Calculations on the etch step (*O)2SiF2 + HCl(g) + NH3(g) → (*O)SiClF2 + *OH + NH3(g) (HCl breaking the Si-O back bond, with NH3 as the proton's relay; once the site has reacted with 1 HF) on OH-functionalized amorphous SiO$_{2}$ at 4.1 OH/nm² (at the silicon atom that originally has 1.57 and 1.58 Å Si-F bonds and 1.60 and 1.61 Å Si-O bonds, losing the 1.61 Å bond, 1.45 nm² per cell) with HSE06-D3(BJ)//r2SCAN+rVV10 (remark: not checked against measurements; a proton is already shared or passed in the adsorbed state; one patch of a glass that a learned potential made; one site of one small amorphous model; the surface is metastable, as it has a lower form) yield a ΔE$_{ads}$ of the co-adsorbed reactant pair (negative if favorable) of -2.07 eV.
Calculations on the etch step (*N)3Si(NH2) + HF(g) + HF(g) → (*N)3SiF + HF(g) + NH3(g) (HF replacing NH2, with a second HF as the proton's relay) on amorphous Si3N4 with 4.3 NH2 and 4.3 NH per nm² (at a site where one Si atom starts bonded to N at 1.73, N at 1.73, N at 1.79, N at 1.79 Å, 1.16 nm² cell) with RPBE//r2SCAN+rVV10 (remark: not checked against measurements; a proton is already shared or passed in the adsorbed state; one patch of a glass that a learned potential made; one site of one small amorphous model; the surface is metastable, as it has a lower form) yield a pre-reaction coadsorption energy of both molecules, negative when bound of -1.14 eV.
With HSE06-D3(BJ)//r2SCAN+rVV10, we obtain for the etch step (*NH)2(*O)SiF + HF(g) + NH3(g) → (*NH)(*O)SiF2 + *NH2 + NH3(g) (HF breaking the Si-N back bond, with NH3 as the proton's relay) on amorphous Si$_{2}$N$_{2}$O with surface concentrations [NH$_{2}$] = 1.7 nm⁻², [OH] = 3.4 nm⁻² and [NH] = 3.4 nm⁻² (cleaving the 1.71 Å bond of the Si initially bound to F, O, N and N at 1.59, 1.64, 1.69 and 1.71 Å, respectively, 1.18 nm² slab cell) (remark: not checked against measurements; a proton is already shared or passed in the adsorbed state; one patch of a glass that a learned potential made; one site of one small amorphous model; the surface is metastable, as it has a lower form) a ΔE$_{ads}$ of the co-adsorbed reactant pair (negative if favorable) of -1.54 eV.
With ωB97M-V//r2SCAN+rVV10, we obtain for the etch step (*Si)2(*SiH)SiF + HF(g) + H2O(g) → (*Si)2SiF2 + *SiH2 + H2O(g) (HF breaking the Si-Si dimer bond, with H2O as the proton's relay) on (2×1) Si(100) with H on every dimer atom, one each (surface unit cell of 1.18 nm²) (remark: not checked against measurements) a pre-reaction coadsorption energy of both molecules, negative when bound of -0.86 eV.
Calculations on the etch step (*Ge)2(*GeH)Ge(OH) + HF(g) + H2O(g) → (*Ge)(*GeH)GeF(OH) + *GeH + H2O(g) (HF breaking the Ge-Ge back bond, with H2O as the proton's relay) on OH/H-terminated Ge(100)-(2×1) (one of each per dimer, all OH on one side of the row) (at the Ge that loses its 2.44 Å bond, starting from O at 1.80 Å and Ge at 2.44, 2.45, 2.52 Å, 1.28 nm² surface cell) with HSE06-D3(BJ)//r2SCAN+rVV10 (remark: not checked against measurements) yield a ΔE$_{ads}$ of the co-adsorbed reactant pair (negative if favorable) of -1.48 eV, an overall reaction energy (isolated reactants to isolated products) of 0.11 eV, a reaction energy ΔE at the most favourable site found (isolated reactants to isolated products) of 0.07 eV, an energy of the adsorbed products relative to the separated reactants of -0.45 eV and a desorption energy E$_{des}$ of the volatile product of 0.55 eV.